Simulation summary

formula; space group; system; functional; remark; mean Fermi velocity [×10⁵ m/s]
Bi7Cu4S12; C2/m; relaxed using the r2SCAN functional, b the shortest axis and a the longest; r²SCAN + spin-orbit coupling; -; 3.34
BaIrP; P213; r2SCAN structure; LAK; -; 4.43
LaMg2Pd; Cmcm; at the r2SCAN equilibrium geometry, lattice constants ordered a < c < b; LAK; -; 4.64
Y5Pd2In4; Pbam; r²SCAN geometry, c < a < b setting; LAK; -; 3.99
LaRu2Si2; I4/mmm; relaxed using the r2SCAN functional; HSE; -; 7.13
BaIr2P2; I4/mmm; relaxed using the r2SCAN functional; LAK; -; 5.69
CaPdIn2; Cmcm; r2SCAN structure, axes a < c < b; r²SCAN; -; 7.54
SrCdGe; Pnma; r2SCAN-optimized geometry with lattice parameters b < a < c; r²SCAN + spin-orbit coupling; its Fermi surface is small, so slight doping could change this greatly; 3.65
L12 ZrRh3; Pm-3m; r2SCAN structure; HSE; -; 6.84
Pd3S; Cmcm; relaxed using the r2SCAN functional, b the shortest axis and a the longest; GGA-PBEsol; -; 4.44
AlB2-type HfB2; P6/mmm; r2SCAN structure; GGA-PBEsol; -; 9.82
V2P; Pnma; r2SCAN structure, axes b < a < c; r²SCAN; -; 3.36